Task: estimate the DFT (r2SCAN) result for neutral antisite magnesium on the silicon sublattice in BaMg₄GeSi₂ (P4/mmm) (32-atom host supercell, chemical potentials taken from the elemental phases).
Answer: E_f 1.81 eV

Task: estimate the PBEsol+SOC result for nickel at the zinc position (site 2 of 2) in 4H-zinc sulfide (substitution level 1/16).
Answer: net spin magnetization integrated over the cell 2.002 Bohr magnetons, largest on-site spin moment 1.204 Bohr magnetons and largest single-atom μ_orb (magnitude) 0.266 Bohr magnetons

Task: estimate the DFT (LDA) result for neutral antisite chromium on the copper sublattice in Cu₂CrSe₄ (I4̄2m) (simulation box of 35 atoms).
Answer: net spin magnetization integrated over the cell 1 Bohr magnetons and largest on-site spin moment 2.009 Bohr magnetons

Task: estimate the DFT (LDA) result for Rh3S8 (R-3).
Answer: density of electronic states g(E) within roughly 0.4 eV on either side of the Fermi level 0.345 states/eV per atom

Task: estimate the r²SCAN+D3(BJ) result for La substituting for Y in YCu2BiO2Se2 (P4mm) (1 in 4).
Answer: ΔE_sub 0.00 eV

Task: estimate the DFT (r2SCAN) result for neutral oxygen in an interstitial position in Sr₃Zn₁₁ (C2/m) (supercell of 28 atoms, under strontium-rich conditions).
Answer: E_f -3.60 eV

Task: estimate the HSE06+D3 result for a 2D form of silicon monotelluride (C2) (number of layers: 2).
Answer: cleaving energy 0.18 J m⁻²

Q: What does DFT (r2SCAN) give for a neutral O interstitial in BaAg2Al2 (P4/nmm) (30-atom cell, from the pure elements)?
A: The E_f is -4.35 eV.